Calculated properties

1. monoclinic HfNb<sub>2</sub>C<sub>3</sub> [C2/m]: r²SCAN crystallographic density D<sub>x</sub> 9.54 g/cm3, E<sub>hull</sub> (compound itself excluded from the hull) 0 meV per atom, crystal binding energy relative to isolated atoms 7.81 eV per atom, Fermi-level density of states 0.29 per eV per atom
2. ZnAlSbTe [Pmn21]: r²SCAN+rVV10 crystallographic density D<sub>x</sub> 4.95 g/cm3, E<sub>hull</sub> (compound itself excluded from the hull) 9 meV per atom, crystal binding energy relative to isolated atoms 3.04 eV per atom
3. cubic Nb<sub>3</sub>Mo<sub>13</sub> [Pm-3m]: r²SCAN crystallographic density D<sub>x</sub> 9.90 g/cm3, E<sub>hull</sub> (compound itself excluded from the hull) -1 meV per atom, crystal binding energy relative to isolated atoms 5.85 eV per atom, Fermi-level density of states 0.52 per eV per atom
4. hexagonal Nb<sub>3</sub>VS<sub>6</sub> [P6<sub>3</sub>22]: r²SCAN crystallographic density D<sub>x</sub> 4.87 g/cm3, E<sub>hull</sub> (compound itself excluded from the hull) -49 meV per atom, crystal binding energy relative to isolated atoms 5.58 eV per atom, Fermi-level density of states 0.04 per eV per atom
5. wurtzite-derived MgGeN<sub>2</sub>: r²SCAN crystallographic density D<sub>x</sub> 4.42 g/cm3, crystal binding energy relative to isolated atoms 4.53 eV per atom [measured: density 4.41 g/cm³ (X-ray density, X-ray powder diffraction)]
6. orthorhombic CeAuZn [Pnma]: r²SCAN crystallographic density D<sub>x</sub> 10.15 g/cm3, E<sub>hull</sub> (compound itself excluded from the hull) -31 meV per atom, crystal binding energy relative to isolated atoms 3.64 eV per atom, Fermi-level density of states 0.58 per eV per atom
7. DyH2I [R-3m]: optB86b-vdW crystallographic density D<sub>x</sub> 6.93 g/cm3, E<sub>hull</sub> (compound itself excluded from the hull) -1 meV per atom
8. CTe2 [I-42d]: r²SCAN+rVV10 crystallographic density D<sub>x</sub> 6.02 g/cm3, crystal binding energy relative to isolated atoms 3.30 eV per atom, Fermi-level density of states 0.063 per eV per atom
9. Mn3Al4 [I4/mmm], no spin: r²SCAN crystallographic density D<sub>x</sub> 5.21 g/cm3, crystal binding energy relative to isolated atoms 3.47 eV per atom, Fermi-level density of states 1.014 per eV per atom
10. monoclinic Y<sub>5</sub>TeSe<sub>4</sub> [C2/m]: r²SCAN+rVV10 crystallographic density D<sub>x</sub> 5.98 g/cm3, E<sub>hull</sub> (compound itself excluded from the hull) 33 meV per atom, crystal binding energy relative to isolated atoms 5.43 eV per atom, Fermi-level density of states 0.48 per eV per atom
11. triclinic Sc<sub>4</sub>Hf<sub>3</sub>O<sub>12</sub> [P-1]: r²SCAN crystallographic density D<sub>x</sub> 6.83 g/cm3, E<sub>hull</sub> (compound itself excluded from the hull) 15 meV per atom, crystal binding energy relative to isolated atoms 7.46 eV per atom
12. triclinic Pb<sub>15</sub>NbTe<sub>24</sub> [P1]: r²SCAN+rVV10 crystallographic density D<sub>x</sub> 7.70 g/cm3, crystal binding energy relative to isolated atoms 3.12 eV per atom
13. YCu2Te3 [C2/m]: HSE crystallographic density D<sub>x</sub> 6.00 g/cm3, E<sub>hull</sub> (compound itself excluded from the hull) 82 meV per atom
14. WIn3Al8Sb12 [P1]: r²SCAN+rVV10 crystallographic density D<sub>x</sub> 5.00 g/cm3, E<sub>hull</sub> (compound itself excluded from the hull) 159 meV per atom, crystal binding energy relative to isolated atoms 3.38 eV per atom
15. rocksalt YBi: GGA-PBEsol crystallographic density D<sub>x</sub> 8.15 g/cm3, E<sub>hull</sub> (compound itself excluded from the hull) -181 meV per atom, Fermi-level density of states 0.15 per eV per atom
16. KCu2Se2 [I4/mmm]: r²SCAN+rVV10 crystallographic density D<sub>x</sub> 5.15 g/cm3, E<sub>hull</sub> (compound itself excluded from the hull) -28 meV per atom, crystal binding energy relative to isolated atoms 3.56 eV per atom, Fermi-level density of states 0.50 per eV per atom
17. Lu3Ni2Ga4 [Pnma]: r²SCAN crystallographic density D<sub>x</sub> 9.69 g/cm3, E<sub>hull</sub> (compound itself excluded from the hull) 27 meV per atom, crystal binding energy relative to isolated atoms 4.41 eV per atom, Fermi-level density of states 0.46 per eV per atom
18. cubic Co<sub>3</sub>Se<sub>4</sub>: r²SCAN crystallographic density D<sub>x</sub> 6.58 g/cm3, E<sub>hull</sub> (compound itself excluded from the hull) -18 meV per atom, crystal binding energy relative to isolated atoms 3.80 eV per atom [measured: density 6.166 g/cm³ (bornhardtite, calculated from X-ray cell)]
19. HfZr3O [R-3]: r²SCAN crystallographic density D<sub>x</sub> 8.23 g/cm3, E<sub>hull</sub> (compound itself excluded from the hull) 11 meV per atom, crystal binding energy relative to isolated atoms 6.47 eV per atom, Fermi-level density of states 0.45 per eV per atom
20. Fe5Ni2ZnSb16 [P2/m]: r²SCAN crystallographic density D<sub>x</sub> 7.81 g/cm3, E<sub>hull</sub> (compound itself excluded from the hull) 86 meV per atom, crystal binding energy relative to isolated atoms 3.10 eV per atom, Fermi-level density of states 0.31 per eV per atom
21. η-carbide-type Mo<sub>3</sub>Co<sub>3</sub>N: r²SCAN crystallographic density D<sub>x</sub> 9.52 g/cm3, E<sub>hull</sub> (compound itself excluded from the hull) 12 meV per atom, crystal binding energy relative to isolated atoms 5.27 eV per atom, Fermi-level density of states 0.64 per eV per atom
22. trigonal La<sub>2</sub>OBr<sub>2</sub> [P-3m1]: r²SCAN+rVV10 crystallographic density D<sub>x</sub> 5.86 g/cm3, E<sub>hull</sub> (compound itself excluded from the hull) 169 meV per atom, crystal binding energy relative to isolated atoms 5.33 eV per atom, Fermi-level density of states 0.05 per eV per atom
23. spinel ZnCo<sub>2</sub>O<sub>4</sub>: r²SCAN crystallographic density D<sub>x</sub> 6.27 g/cm3, E<sub>hull</sub> (compound itself excluded from the hull) -58 meV per atom, crystal binding energy relative to isolated atoms 4.68 eV per atom
24. tetragonal Hf<sub>5</sub>Zr<sub>20</sub>C<sub>25</sub>N [I4], non-spin-polarized: r²SCAN crystallographic density D<sub>x</sub> 7.65 g/cm3, crystal binding energy relative to isolated atoms 7.66 eV per atom, Fermi-level density of states 0.161 per eV per atom